DFT results

## InGaSb2 [Cm], (010) surface, 5.7 Å film
PBEsol results
work function: 4.35 eV

## MoTiC2 [P-6m2], (11-20) face, 5.4 Å film
PBEsol results
remark: doubtful: the cells may differ in a second way, such as a distortion that only some of them made, so their differences needn't come from the stated change
work function: 4.37 eV

## Ni2SiGe [Pmc2_1], (010) face, 11.5 Å film
PBE results
work function: 4.36 eV

## RuNiGe2 [P21], (100) surface, 4.8 Å film
PBE results
work function: 4.46 eV

## HfZrN [Pmn2_1], (100) face, 4.9 Å film
PBEsol results
work function: 3.49 eV

## TiNbRu2 [P4/mmm], (110) face, 8.6 Å film
PBEsol results
work function: 4.54 eV

## LaO [Fm-3m], (110) face, 3.6 Å film
PBE results
work function: 3.08 eV

## OsO2 [P42/mnm], (100) surface, 6.7 Å film
PBEsol results
work function: 5.39 eV

## TaNbN [P4/nmm], (100) face, 7.9 Å film
r²SCAN results
work function: 3.59 eV

## Nb2C [P-3m1], (10-10) face, 10.8 Å film
PBEsol results
work function: 3.34 eV

## rock salt ScSe [Fm-3m], (001) face, 13.5 Å film
rSCAN results
work function: 3.12 eV

## CaB6 [Pm-3m], (110) face, 8.8 Å film
PBEsol results
work function: 5.13 eV
measured: CaB6 (Pm-3m): work function = 2.86 eV (thermionic emission)